In-Zn-O in the amorphous phase (In:Zn at. ratio 2:1), In atom (bonded to 6 O; 3.76 Å from the defect) at an O vacancy holding one H (charge +1; as H on metal; the missing O was bonded to 3 In; nearest metals In at 2.1 Å, In at 2.2 Å, In at 2.5 Å, Zn at 3.1 Å and Zn at 3.1 Å) by r2SCAN (remark: not checked against measurements; a learned potential made the glass; without the cell's charged background, about 0.2 eV higher per unit of positive charge; with the core hole its sign may differ) → initial-state chemical shift of the In 1s binding energy from its mean in the defect-free film 0.36 eV, initial-state In 1s core-level binding energy shift relative to the same atom in the defect-free structure 0.02 eV
In-Ga-O in the amorphous phase (In:Ga at. ratio 1:5), In atom (with a share of the trapped electrons; neighbours O at 2.14, 2.17, 2.21 and 2.22 Å; nearest metal Ga at 2.75 Å; 3.59 Å from the defect) at an O vacancy holding one H (charge -1; as H on metal; the missing O was bonded to 1 In and 2 Ga; nearest metals In at 1.9 Å, Ga at 2.0 Å, Ga at 2.8 Å, Ga at 3.5 Å and Ga at 3.6 Å) by r2SCAN (remark: not checked against measurements; a learned potential made the glass; it may ionize in a larger cell; metals trap two of the electrons, and in HSE06 such forms are almost never as stable as charge +1; without the cell's charged background, about 0.2 eV higher per unit of positive charge; with the core hole its sign may differ) → initial-state chemical shift of the In 1s binding energy from its mean in the defect-free film -0.40 eV, initial-state In 1s core-level binding energy shift relative to the same atom in the defect-free structure -0.72 eV
amorphous In-Ga-Zn-O (In:Ga:Zn = 2:3:1), In atom (with a share of the trapped electrons; neighbours O at 2.17, 2.20 and 2.29 Å; nearest metal In at 2.92 Å; 4.08 Å from the defect) at an O vacancy holding one H (charge -1; as H on metal; the missing O was bonded to 2 In and 2 Ga; nearest metals Ga at 1.8 Å, In at 2.4 Å, Ga at 2.5 Å, In at 3.1 Å and In at 3.3 Å) by r2SCAN (remark: not checked against measurements; a learned potential made the glass; it may ionize in a larger cell; metals trap two of the electrons, and in HSE06 such forms are almost never as stable as charge +1; without the cell's charged background, about 0.2 eV higher per unit of positive charge; with the core hole its sign may differ) → initial-state chemical shift of the In 1s binding energy from its mean in the defect-free film 0.11 eV, initial-state In 1s core-level binding energy shift relative to the same atom in the defect-free structure -0.55 eV
In-Zn-O in the amorphous phase (In:Zn at. ratio 1:5), In atom (bonded to 5 O; 2.62 Å from the defect) at interstitial H (charge -1; as a hydroxyl; nearest metals Zn at 2.3 Å, Zn at 2.3 Å, Zn at 2.6 Å, In at 2.6 Å and In at 2.6 Å) by r2SCAN (remark: not checked against measurements; a learned potential made the glass; metals trap two of the electrons, and in HSE06 such forms are almost never as stable as charge +1; without the cell's charged background, about 0.2 eV higher per unit of positive charge; with the core hole its sign may differ) → initial-state chemical shift of the In 1s binding energy from its mean in the defect-free film 0.62 eV, initial-state In 1s core-level binding energy shift relative to the same atom in the defect-free structure 0.36 eV
amorphous In-Ga-Zn oxide (In:Ga:Zn = 3:2:1), In atom (bonded to 4 O; 3.36 Å from the defect) at an O vacancy (charge 0; the missing O was bonded to 2 In, 1 Ga and 1 Zn; nearest metals In at 1.7 Å, Ga at 1.8 Å, Zn at 2.2 Å, In at 2.4 Å and In at 3.4 Å) by r2SCAN (remark: not checked against measurements; a learned potential made the glass; with the core hole its sign may differ) → initial-state chemical shift of the In 1s binding energy from its mean in the defect-free film 0.26 eV, initial-state In 1s core-level binding energy shift relative to the same atom in the defect-free structure 0.02 eV
In-Zn-O in the amorphous phase (In:Zn at. ratio 1:1), In atom (bonded to 6 O; 3.67 Å from the defect) at an O vacancy holding two H (charge 0; as two H on metals; the missing O was bonded to 3 In and 1 Zn; nearest metals Zn at 1.9 Å, In at 2.1 Å, In at 2.2 Å, In at 2.8 Å and In at 3.0 Å) by r2SCAN (remark: not checked against measurements; a learned potential made the glass; with the core hole its sign may differ) → initial-state chemical shift of the In 1s binding energy from its mean in the defect-free film -0.36 eV, initial-state In 1s core-level binding energy shift relative to the same atom in the defect-free structure 0.02 eV
amorphous In-Ga-Zn-O (In:Ga:Zn = 2:1:2), In atom (bonded to 6 O; 3.85 Å from the defect) at interstitial H (charge +1; as a hydroxyl; nearest metals Zn at 2.5 Å, In at 2.6 Å, In at 2.7 Å, Zn at 2.9 Å and In at 3.1 Å) by r2SCAN (remark: not checked against measurements; a learned potential made the glass; without the cell's charged background, about 0.2 eV higher per unit of positive charge; with the core hole its sign may differ) → initial-state chemical shift of the In 1s binding energy from its mean in the defect-free film 0.06 eV, initial-state In 1s core-level binding energy shift relative to the same atom in the defect-free structure -0.06 eV
amorphous In-Ga-Zn-O (In:Ga:Zn = 4:1:1), In atom (bonded to 6 O; 3.79 Å from the defect) at an O vacancy holding one H (charge -1; as H on metal; the missing O was bonded to 4 In; nearest metals In at 1.9 Å, In at 1.9 Å, In at 2.2 Å, In at 2.7 Å and In at 3.9 Å) by r2SCAN (remark: not checked against measurements; a learned potential made the glass; it may ionize in a larger cell; metals trap two of the electrons, and in HSE06 such forms are almost never as stable as charge +1; without the cell's charged background, about 0.2 eV higher per unit of positive charge; with the core hole its sign may differ) → initial-state chemical shift of the In 1s binding energy from its mean in the defect-free film -0.06 eV, initial-state In 1s core-level binding energy shift relative to the same atom in the defect-free structure -0.14 eV
amorphous In-Ga-Zn-O (In:Ga:Zn = 3:1:1), In atom (bonded to 5 O; 3.82 Å from the defect) at interstitial H (charge -1; as H on metal; nearest metals Zn at 1.6 Å, In at 2.3 Å, In at 2.6 Å, Zn at 3.7 Å and Ga at 3.7 Å) by r2SCAN (remark: not checked against measurements; a learned potential made the glass; usually not the lowest form at this charge; includes a lasting rearrangement of the glass; without the cell's charged background, about 0.2 eV higher per unit of positive charge; with the core hole its sign may differ) → initial-state chemical shift of the In 1s binding energy from its mean in the defect-free film -0.10 eV, initial-state In 1s core-level binding energy shift relative to the same atom in the defect-free structure -0.02 eV
In-Zn-O in the amorphous phase (In:Zn at. ratio 5:1), In atom (bonded to 5 O; to 6 O without the defect; 2.44 Å from the defect) at an O vacancy holding one H (charge +1; as H on metal; the missing O was bonded to 3 In; nearest metals In at 2.1 Å, In at 2.3 Å, In at 2.4 Å, Zn at 3.1 Å and In at 3.8 Å) by r2SCAN (remark: not checked against measurements; a learned potential made the glass; without the cell's charged background, about 0.2 eV higher per unit of positive charge; with the core hole its sign may differ) → initial-state chemical shift of the In 1s binding energy from its mean in the defect-free film 0.37 eV, initial-state In 1s core-level binding energy shift relative to the same atom in the defect-free structure 0.36 eV
amorphous In-Ga-Zn-O (In:Ga:Zn = 3:1:2), In atom (bonded to 5 O; 3.40 Å from the defect) at interstitial H (charge -1; as a hydroxyl; nearest metals Ga at 2.3 Å, Zn at 2.6 Å, In at 2.7 Å, Ga at 2.8 Å and In at 2.8 Å) by r2SCAN (remark: not checked against measurements; a learned potential made the glass; it may ionize in a larger cell; metals trap two of the electrons, and in HSE06 such forms are almost never as stable as charge +1; without the cell's charged background, about 0.2 eV higher per unit of positive charge; with the core hole its sign may differ) → initial-state chemical shift of the In 1s binding energy from its mean in the defect-free film 0.34 eV, initial-state In 1s core-level binding energy shift relative to the same atom in the defect-free structure 0.02 eV
amorphous In-Ga-Zn-O (In:Ga:Zn = 2:1:3), In atom (with a share of the trapped electrons; neighbours O at 2.09, 2.12, 2.27 and 2.54 Å; nearest metal Zn at 2.54 Å; 5.04 Å from the defect) at interstitial H (charge -1; as a hydroxyl; nearest metals Zn at 2.3 Å, Zn at 2.4 Å, Zn at 2.5 Å, Zn at 2.6 Å and In at 2.8 Å) by r2SCAN (remark: not checked against measurements; a learned potential made the glass; metals trap two of the electrons, and in HSE06 such forms are almost never as stable as charge +1; includes a lasting rearrangement of the glass; without the cell's charged background, about 0.2 eV higher per unit of positive charge; with the core hole its sign may differ) → initial-state chemical shift of the In 1s binding energy from its mean in the defect-free film 0.05 eV, initial-state In 1s core-level binding energy shift relative to the same atom in the defect-free structure -0.06 eV
In-Ga-O in the amorphous phase (In:Ga at. ratio 3:1), In atom (bonded to 5 O and 1 H; to 6 O without the defect; 1.92 Å from the defect) at an O vacancy holding two H (charge 0; as two H on metals; the missing O was bonded to 4 In; nearest metals In at 2.2 Å, In at 2.2 Å, In at 2.2 Å, In at 2.4 Å and In at 3.7 Å) by r2SCAN (remark: not checked against measurements; a learned potential made the glass; with the core hole its sign may differ) → initial-state chemical shift of the In 1s binding energy from its mean in the defect-free film 0.44 eV, initial-state In 1s core-level binding energy shift relative to the same atom in the defect-free structure 0.05 eV
In-Ga-O in the amorphous phase (In:Ga at. ratio 2:1), In atom (bonded to 5 O; to 6 O without the defect; 2.72 Å from the defect) at two interstitial H from a split H2 (charge 0; as one H on metal and a hydroxyl; the metals nearest to either H are In at 1.8 Å, Ga at 2.6 Å, In at 2.7 Å, In at 2.7 Å and In at 2.8 Å) by r2SCAN (remark: not checked against measurements; a learned potential made the glass; with the core hole its sign may differ) → initial-state chemical shift of the In 1s binding energy from its mean in the defect-free film 0.64 eV, initial-state In 1s core-level binding energy shift relative to the same atom in the defect-free structure 0.13 eV
In-Ga-O in the amorphous phase (In:Ga at. ratio 1:1), In atom (bonded to 5 O; 3.78 Å from the defect) at interstitial H (charge +1; as a hydroxyl; nearest metals Ga at 2.5 Å, In at 2.6 Å, In at 2.9 Å, Ga at 3.1 Å and Ga at 3.2 Å) by r2SCAN (remark: not checked against measurements; a learned potential made the glass; without the cell's charged background, about 0.2 eV higher per unit of positive charge; with the core hole its sign may differ) → initial-state chemical shift of the In 1s binding energy from its mean in the defect-free film 0.22 eV, initial-state In 1s core-level binding energy shift relative to the same atom in the defect-free structure 0.02 eV
amorphous In-Ga-Zn-O (In:Ga:Zn = 1:1:2), In atom (bonded to 6 O; to 5 O without the defect; 3.43 Å from the defect) at an O vacancy (charge +2; the missing O was bonded to 4 In; nearest metals In at 2.3 Å, In at 2.4 Å, In at 2.4 Å, Zn at 2.8 Å and In at 3.3 Å) by r2SCAN (remark: not checked against measurements; a learned potential made the glass; includes a lasting rearrangement of the glass; without the cell's charged background, about 0.2 eV higher per unit of positive charge; with the core hole its sign may differ) → initial-state chemical shift of the In 1s binding energy from its mean in the defect-free film 0.48 eV, initial-state In 1s core-level binding energy shift relative to the same atom in the defect-free structure -0.01 eV